AlInAs2(001) [zincblende (100)] deposited on Cu2WS4(001) by r²SCAN+rVV10 with HSE06 band edges => valence offset (film less substrate) 1.38 eV, conduction offset (film less substrate) 0.478 eV
MgTe2(110) deposited on CuGaSe2(110) by r²SCAN+rVV10 with HSE06 band edges => valence offset (film less substrate) 0.0343 eV, conduction offset (film less substrate) 0.413 eV